{"compound": "free-standing HfO2 slab (parent phase: polar orthorhombic Pca21, orientation: (111), cation layers: 5)", "system": "polar axis [001], H2O-covered surfaces (2 H2O/45 Å² each)", "method": "r2SCAN+rVV10", "remark": "not checked against measurements; includes the effect of the field from its faces' net charge", "half the slab's total excess 2D stress along the 7.11 Å lattice vector (tensile positive) [N/m]": 0.56, "excess stress per surface transverse to the 7.11 Å cell edge (positive values tensile) [N/m]": 0.40, "excess shear stress abs(σ_12) per slab surface (axis 1 along the 7.11 Å lattice vector) [N/m]": 0.54}